Calculations on ordered Cd<sub>0.5</sub>Hg<sub>0.5</sub>S<sub>0.5</sub>Se<sub>0.5</sub> [Pmm2] (+2.4% isotropic strain within the (001) plane) with r2SCAN yield a longest distance from S to its first shell of neighbours of 2.599 Å and a strain normal to the (001) plane of -3.749 %.
With PBE+D3(BJ), we obtain for PtSSe [C2/m] (-1.5% uniaxial strain along [001]) a longest distance from S to its first shell of neighbours of 2.409 Å and a mean transverse strain of 0.688 %.
Calculations on K<sub>3</sub>SbS<sub>4</sub> [Cmc2<sub>1</sub>] (-1% isotropic strain within the (001) plane) with PBE yield a longest distance from S to its first shell of neighbours of 2.376 Å and a strain normal to the (001) plane of 0.426 %.
Calculations on Sr2RuO2S2 [Imm2] (+1% biaxial strain in the (001) plane) with r2SCAN yield a longest distance from S to its first shell of neighbours of 3.346 Å and a strain normal to the (001) plane of -0.622 %.
With PBEsol, we obtain for Mn<sub>2</sub>SnS<sub>4</sub> [Cmmm] (+2.4% isotropic strain within the (001) plane) a longest distance from S to its first shell of neighbours of 2.613 Å and a strain normal to the (001) plane of -1.131 %.
Calculations on Tl2Cu2SnS4 [Ibam] (+1.2% biaxial strain in the (100) plane) with PBEsol yield a longest distance from S to its first shell of neighbours of 2.469 Å and a strain normal to the (100) plane of -1.352 %.
With PBE+D3(BJ), we obtain for ordered W<sub>0.25</sub>Mo<sub>0.75</sub>S<sub>2</sub> [Imm2] (+2.4% isotropic strain within the (010) plane) a longest distance from S to its first shell of neighbours of 2.425 Å and a strain normal to the (010) plane of -0.784 %.
Calculations on LiCuS2 [Pnnm] with PBEsol yield a longest distance from S to its first shell of neighbours of 2.223 Å.
Calculations on ordered MoS<sub>1.75</sub>Se<sub>0.25</sub> [Cm] (uniaxially strained by +0.5% along [010]) with r2SCAN+D3(BJ) yield a longest distance from S to its first shell of neighbours of 2.408 Å and a mean transverse strain of -0.092 %.
Calculations on ordered W<sub>0.75</sub>Mo<sub>0.25</sub>SSe [Cm] (-0.8% isotropic strain within the (100) plane) with PBE+D3(BJ) yield a longest distance from S to its first shell of neighbours of 2.402 Å and a strain normal to the (100) plane of 0.301 %.
With rev-vdW-DF2, we obtain for ordered GeS<sub>0.5</sub>Se<sub>0.5</sub> [Pmn2<sub>1</sub>] (uniaxially strained by -0.5% along [100]) a longest distance from S to its first shell of neighbours of 2.491 Å and a mean transverse strain of 0.274 %.
With rVV10, we obtain for SiSI<sub>2</sub> [C2/m] (uniaxially strained by -3% along [010]) a longest distance from S to its first shell of neighbours of 2.070 Å and a mean transverse strain of 1.665 %.